Computed values

Ru2MnBa3O9 (P-3m1, #164) / r2SCAN+U / bulk modulus: 144 GPa
SnMg3Se4 (I-42m, #121) / hybrid DFT (HSE06) / theoretical band gap: 1.6 eV
Ag2Pd6Ge (P-62m, #189) / DFT (r2SCAN) / interband ε2 (3 eV): 10 / interband ε2 (5 eV): 5.0
InY3 (Pm-3m, #221) / DFT (r2SCAN) / interband ε2 (0.5 eV): 41 / interband ε2 (0.75 eV): 33 / interband ε2 (1 eV): 30 / interband ε2 (1.25 eV): 35 / interband ε2 (1.5 eV): 35 / interband ε2 (2 eV): 12